* carbon in Fd-3m, substitutional oxygen dopant, +1 charge state with 1 unpaired e⁻: GGA-PBEsol (remark: from a small supercell, whose images affect the defect strongly) on-site IFC of O (softest axis) 17.8 eV/Å², on-site IFC of O (intermediate axis) 23.0 eV/Å², maximum principal value of the onsite force-constant tensor Φ_ii of the oxygen atom 23.0 eV/Å²
* 4H-silicon carbide, oxygen-for-carbon substitution, 4H, C(h) site, q = 0, O off-center: GGA-PBEsol (remark: from a small supercell, whose images affect the defect strongly) on-site IFC of O (softest axis) 5.6 eV/Å², on-site IFC of O (intermediate axis) 11.6 eV/Å², maximum principal value of the onsite force-constant tensor Φ_ii of the oxygen atom 19.1 eV/Å²
* gallium phosphide, oxygen interstitial, charge state -2: r²SCAN direction-independent on-site spring constant k of oxygen 10.4 eV/Å²